Simulation summary

r2SCAN+rVV10 predicts that rhombohedral AgCF3O3S (R-3, #148) has a magnitude of the S quadrupole coupling constant of 0.975 MHz, a highest S NQR frequency of 0.487 MHz, an EFG tensor eigenvalue Vzz for O of 12.6 ×10²¹ V/m², an EFG asymmetry parameter η at the O site of 0.23, a magnitude of the O quadrupole coupling constant of 7.77 MHz and a highest O NQR frequency of 2.31 MHz.